Calculated properties

Within RPBE, Ir-site Ru at the [1-10] symmetric tilt Σ3 (111) grain boundary in CsCl-type IrAl (one solute atom per 0.62 nm²) (remark: not checked against measurements) is found to have an E_seg at the most stable segregation site, relative to a substitutional site in bulk IrAl (negative if bound) of 0.56 eV.